Calculated properties

* MgVBr4 [P2/m]: HSE06+D3(BJ) magnetic moment 0.5 μB/atom
* Cs2NiF5 [P4/mmm], -3.6% uniaxial strain along [001], other dimensions held: r2SCAN+rVV10 magnetic moment 0.0 μB/atom